| Compound | Symmetry | System | Functional | Atomic volume [Å3/atom] |
|---|---|---|---|---|
| rhombohedral In<sub>2</sub>Ga<sub>5</sub>P<sub>3</sub>As<sub>4</sub> | R3m | at 3 gigapascals | PET-OMat-S (machine-learned potential) | 23.1 |